tetragonal RuCuAl4 (I422), (100) surface, d_slab = 11.9 Å / r2SCAN / γ_surf 1.76 J m⁻²
trigonal Al2NP (P3m1), (11-20) surface, d_slab = 7.0 Å / r2SCAN (remark: doubtful: it includes the strain energy of another functional's geometry) / γ_surf 0.47 J m⁻²
Ba (Fm-3m), (111) surface, 10.7 Å film / WC (remark: doubtful: it includes the strain energy of another functional's geometry) / γ_surf 0.33 J m⁻²
marcasite FeTe2 (Pnnm), (001) surface, 7.8 Å film / PBE (remark: doubtful) / γ_surf 0.93 J m⁻²
Ba2InBi (Amm2), (010) surface, 8.0 Å film / PET-OMat-S (machine-learned potential) / γ_surf 0.45 J m⁻²
tetragonal BeZnO2 (I-42d), (110) surface, d_slab = 7.6 Å / PBEsol (remark: doubtful: it includes the strain energy of another functional's geometry) / γ_surf 1.55 J m⁻²
monoclinic RuPdSi2 (P21), (001) surface, d_slab = 9.4 Å / PET-OMAD-S (machine-learned potential) / γ_surf 1.90 J m⁻²
stishovite (SiO2) (P42/mnm), (110) surface, 8.9 Å film / r2SCAN / γ_surf 1.51 J m⁻² [experiment: SiO2 (amorphous): mean surface energy = 0.259 J/m² (296 K, heat of solution)]
Pt3In2 (P63/mmc), (0001) surface, 20.6 Å film / PBEsol / γ_surf 1.20 J m⁻²
orthorhombic ordered Mg0.25Zn0.75O (Amm2), (010) surface, d_slab = 11.7 Å / PBE+D3 (remark: doubtful: it includes the strain energy of another functional's geometry) / γ_surf 2.90 J m⁻²
CuO (P42/mmc), (101) surface, 5.0 Å film / PET-MAD-S 1.6 (machine-learned potential) / γ_surf 0.67 J m⁻²
hexagonal PdNiSi (P-62m), (10-10) surface, d_slab = 21.2 Å / r2SCAN (remark: doubtful: it includes the strain energy of another functional's geometry) / γ_surf 1.88 J m⁻²
FeCo2 (P-3m1), (0001) surface, 18.5 Å film / optB88-vdW (remark: doubtful: it includes the strain energy of another functional's geometry) / γ_surf 2.41 J m⁻²
monoclinic TlAlPAs (Pm), (010) surface, d_slab = 6.2 Å / PBE / γ_surf 0.47 J m⁻²
MnP-type NiSi (Pnma), (001) surface, 5.6 Å film / r2SCAN (remark: doubtful: it includes the strain energy of another functional's geometry) / γ_surf 1.98 J m⁻²
CdHg2ZnS4 (Cm), (010) surface, 8.2 Å film / PBE+D4 (remark: doubtful: it includes the strain energy of another functional's geometry) / γ_surf 0.42 J m⁻²
orthorhombic RbAuS (Cmcm), (100) surface, d_slab = 9.9 Å / SevenNet-l3i5 (machine-learned potential) / γ_surf 0.12 J m⁻²
monoclinic CoNiGeSi (P21), (001) surface, d_slab = 4.6 Å / PBE / γ_surf 1.10 J m⁻²
ZrNiSi2 (Pmn21), (100) surface, 3.8 Å film / SevenNet-0 (machine-learned potential) / γ_surf 1.24 J m⁻²
orthorhombic CoP, (100) surface, d_slab = 7.5 Å / PBEsol / γ_surf 2.41 J m⁻²
tetragonal ordered Cd0.2Hg0.8S (I-4m2), (100) surface, d_slab = 4.2 Å / PBE / γ_surf 0.14 J m⁻²
B31 MnP, (001) surface, d_slab = 5.8 Å / r2SCAN (remark: doubtful: it includes the strain energy of another functional's geometry) / γ_surf 1.56 J m⁻²
Rb2ClBr (P4/mmm), (110) surface, 11.6 Å film / r2SCAN (remark: doubtful: it includes the strain energy of another functional's geometry) / γ_surf 0.20 J m⁻²
D022 NbPd3, (100) surface, d_slab = 3.9 Å / SevenNet-0 (machine-learned potential) / γ_surf 1.40 J m⁻²
rock-salt BaSe (Fm-3m), (001) surface, 6.6 Å film / LDA (VWN) (remark: doubtful: it includes the strain energy of another functional's geometry) / γ_surf 0.38 J m⁻²
HfO2 (P42/nmc), (100) surface, 3.6 Å film / LDA / γ_surf 1.20 J m⁻²
monoclinic AuInSn (C2/m), (001) surface, d_slab = 11.6 Å / LDA (remark: doubtful: it includes the strain energy of another functional's geometry) / γ_surf 0.50 J m⁻²
hexagonal LiZrTa (P63/mmc), (10-10) surface, d_slab = 16.5 Å / PET-OMat-S (machine-learned potential) / γ_surf 1.39 J m⁻²
bcc Fe (Im-3m), (001) surface, 8.5 Å film / PBE / γ_surf 2.53 J m⁻² [experiment: Fe (Im-3m): mean surface energy = 1.95 J/m²]
white tin (Sn), (100) surface, d_slab = 8.7 Å / LDA (remark: doubtful: it includes the strain energy of another functional's geometry) / γ_surf 0.58 J m⁻² [experiment: Sn (I41/amd): mean surface energy = 0.68 J/m² (polycrystal)]
hexagonal Zr3Al (P63/mmc), (0001) surface, d_slab = 10.0 Å / r2SCAN / γ_surf 1.81 J m⁻²
chalcostibite CuSbS2 (Pnma), (100) surface, d_slab = 6.0 Å / r2SCAN / γ_surf 0.47 J m⁻²